## (010) La3Pd2Au3 surface in #63, film thickness 10.5 Å
WC results
remark: doubtful: it includes the strain energy of another functional's geometry
surface energy: 1.2 J/m2

## Ag6TaNbS8 in #115, neutral Ag vacancy (V_Ag) (site 3 of 3), 32-atom simulation cell
PBEsol results
computed widest gap near the Fermi level: 1.725 eV
computed gap between filled and empty levels: 0.000 eV

## FrRbMnF6 in F-43m, (110) surface, 12.5 Å film
r2SCAN results
surface energy: 0.1 J/m2

## (010) Ag2Te2S surface in #12, film thickness 8.5 Å
PBEsol results
mean distance to the nearest neighbour: 2.486 Å
distance between the film's outermost nuclei: 7.554 Å
shortest distance between two atoms: 2.376 Å

## (010) Ca2ZrO4 surface in #55, film thickness 4.9 Å
r2SCAN results
electron affinity: 1.3 eV

## (110) ZrNi5Al4 surface in #123, film thickness 8.2 Å
PBEsol results
work function: 4.5 eV

## Rb2NiCl5 in #107, Br atom occupying a Cl lattice site (Br_Cl) (site 2 of 2), on 1 of 20 sublattice sites
r2SCAN results
net spin moment of the cell: 4 μB
largest spin moment on one atom: 0.880 μB

## Fe3Ni3Pt8In2 in Fmm2
r²SCAN+rVV10 results
net moment: 0.9 μB/atom

## Ti6PdSb in #200, Mg atom occupying a Ti lattice site (Mg_Ti), doped with 8.33% magnesium
r²SCAN+SOC results
density of states within about 0.4 eV of the Fermi level: 1.056 states/eV per atom

## 2H-silver aluminum oxide, Pb atom occupying an Ag lattice site (Pb_Ag), on 1 of 8 sublattice sites
r2SCAN results
substitution energy: 0.6 eV

## MgCu2SiSe4 in Pmn21, W substituting for Si, 1 in 4
r2SCAN results
lattice constant a: 7.989 Å
lattice constant b: 6.806 Å
lattice constant c: 6.542 Å
mean distance from the doped site to its 4 nearest neighbours: 2.428 Å
change in volume per atom: 1.231 %

## Ca2Pd4AgSb3 in #115, neutral Ag-on-Pd antisite defect (Ag_Pd) (site 3 of 3), 30-atom simulation cell
TM results
density of states within about 0.4 eV of the Fermi level: 0.429 states/eV per atom

## Rb4Au2O in C2/m
r2SCAN results
energy of formation: -0.6 eV/atom

## AgSnCl3 in #148
LDA results
remark: doubtful: it includes the strain energy of another functional's geometry
energy of formation: -0.8 eV/atom

## (010) MgCd3SSe3 surface in #8, film thickness 4.2 Å
r2SCAN results
surface energy: 0.3 J/m2

## (010) Sc2RhGeSi surface in #12, film thickness 8.0 Å
vdW-DF3-opt1 results
work function: 4.2 eV

## MnRh2Ga in #225
N12 results
net moment: 1.0 μB/atom

## (110) Ru2RhAl3 surface in #123, film thickness 8.4 Å
r²SCAN+D3(BJ) results
density of states within about 0.2 eV of the Fermi level: 0.669 states/eV per atom

## In6NP5 in #25, Ge atom occupying an In lattice site (Ge_In) (site 4 of 4), on 1 of 12 sublattice sites
PBEsol results
remark: doubtful
substitution energy: 0.6 eV

## CsCl-type VTc, Cd atom occupying a Tc lattice site (Cd_Tc), on 1 of 16 sublattice sites
LDA results
density of states within about 0.4 eV of the Fermi level: 0.649 states/eV per atom

## stannite-type Cu2HgGeS4, Te atom occupying a S lattice site (Te_S), on 1 of 16 sublattice sites
SG4 results
remark: doubtful: it includes the strain energy of another functional's geometry
substitution energy: 0.8 eV

## (010) Y2ScAu surface in #44, film thickness 7.6 Å
PBEsol results
surface energy: 1.1 J/m2

## Ge2Si in Pmm2, neutral Si vacancy (site 3 of 4), 48-atom cell, Si-rich
PBEsol results
defect formation energy: 2.8 eV

## Nb9Bi2S16 in #8, middle pair
r²SCAN+D3(BJ) results
density of states within about 0.4 eV of the Fermi level: 0.498 states/eV per atom
interaction energy of the pair (negative for attraction): 0.132 eV